Task: estimate the r2SCAN result for Lu2Be2SiO7 (space group P-42_1m, #113).
Answer: volume per atom 10.2 Å³ per atom

Task: estimate the r²SCAN+rVV10 result for MgZn3Se4 (space group P-43m).
Answer: volume per atom 23.3 Å³ per atom

Q: What does r²SCAN+U+rVV10 give for LiMnRuBr6 (space group P2/m)?
A: The volume per atom is 25.4 Å³ per atom.

Q: What does r2SCAN give for Gd2MnC4 (space group I222, #23)?
A: The volume per atom is 13.6 Å³ per atom.